Calculated properties

Au4Mn in I4/m, no. 87, (110) surface plane | r2SCAN meta-GGA | surface energy: 1.20 J/m²
TiAl3-type InPd3 in I4/mmm, no. 139, (100) surface plane | r2SCAN meta-GGA | surface energy: 1.47 J/m²
Pt2Rh5 in I4/mmm, no. 139, (105) surface plane | r2SCAN meta-GGA | surface energy: 2.22 J/m²
Pd3B in Pnma, no. 62, (021) surface plane | r2SCAN meta-GGA | surface energy: 1.60 J/m²
La4Ge5Si2 in P2/m, no. 10, (10-1) surface plane | r2SCAN meta-GGA | surface energy: 0.75 J/m²
LaPd2Ge2 in I4/mmm, (105) surface | r2SCAN meta-GGA | surface energy: 1.11 J/m²
Y3Cu4Si4 in Immm, (011) surface | r2SCAN meta-GGA | surface energy: 1.56 J/m²
SmNiZn2 in Cmcm, (112) surface, no spin | r2SCAN meta-GGA | surface energy: 1.30 J/m²
Ba2ZnP2O8 in P21/c, no. 14, (102) surface plane | r2SCAN meta-GGA | surface energy: 0.45 J/m²
OsZn15Sn16As24N8 in P1, (101) surface | r2SCAN meta-GGA | surface energy: 0.66 J/m²
Ac4TlTe3 in I4/mmm, no. 139, (100) surface plane | r2SCAN+rVV10 | surface energy: 0.62 J/m²
La4Sr3O9 in Cc, no. 9, (11-1) surface plane | r2SCAN meta-GGA | surface energy: 0.95 J/m²
Al6CoFe5 in P2/m, no. 10, (12-2) surface plane | r2SCAN meta-GGA | surface energy: 1.89 J/m²
B2 CuY, (221) surface plane | r2SCAN+rVV10 | surface energy: 1.44 J/m²
Na3Au2Pb in Fmm2, (021) surface | r2SCAN meta-GGA | surface energy: 0.42 J/m²
Mg16TiSn7Ge8P32 in I-4, (103) surface | r2SCAN meta-GGA (remark: may be polar) | surface energy: 0.88 J/m²
Sr8InAl11O24Se2 in P-4, (100) surface | r2SCAN meta-GGA | surface energy: 1.33 J/m²
Hg3Mg8PbSe12 in P1, no. 1, (1-14) surface plane | r2SCAN meta-GGA | surface energy: 0.38 J/m²
FeZrSi in Pnma, no. 62, (112) surface plane | r2SCAN+rVV10 | surface energy: 2.37 J/m²
NdNaO2 in I41/amd, no. 141, (105) surface plane | r2SCAN meta-GGA | surface energy: 0.89 J/m²
Nd2Co3Al9 in Cmcm, (100) surface, no spin | r2SCAN meta-GGA | surface energy: 1.58 J/m²
GaNdTe2 in Cmcm, no. 63, (010) surface plane | r2SCAN+rVV10 | surface energy: 0.50 J/m²
Ga2NiGd in Cmmm, no. 65, (111) surface plane | r2SCAN meta-GGA | surface energy: 1.43 J/m²
PtCo2Te6 in P-31m, no. 162, (0001) surface plane, spin polarisation off | DFT (PBEsol) | surface energy: 0.25 J/m²